Calculated properties

[r²SCAN+rVV10] acetylacetone (enol) adsorbed on bare monoclinic ZrO2(-111), coverage 0.75 per nm², intact (remark: at best metastable, as a reacted form is lower in r2SCAN+rVV10): shortest O-Zr bond length between adsorbate and surface = 2.07 Å, shortest C-O bond length between adsorbate and surface = 1.41 Å, largest C-O bond length change upon adsorption = 0.157 Å, largest-magnitude change in C-C bond length on adsorption (signed) = 0.121 Å, largest O-H bond length change upon adsorption = -0.057 Å
[r²SCAN+rVV10] oxygen adatom on the clean ZrN (100) surface, coverage 0.73 per nm² (remark: the program warned about an electronic state; a bond of the surface opens): shortest O-Zr bond length between adsorbate and surface = 1.78 Å